* intermediate of the gas-phase reaction WCl5 + Si(OCH3)(OSiH3)3 → W(OSi(OSiH3)3)Cl4 + CH3Cl, doublet, whose only reacting bonds are the old W-Cl and the new W-O; second reactant: a molecular model of a methoxy group; surface modeled: silica: ωB97X-D3(BJ) C-Cl distance (bond that the reaction forms) 3.65 Å, C-Cl Mayer bond order (bond that the reaction forms) 0.00
* gaseous ClCN⁻, doublet, anion of: cyanogen chloride: ωB97X-D3(BJ) C-Cl distance 2.346 Å, C-N distance 1.163 Å, Cl-C-N angle 159 degrees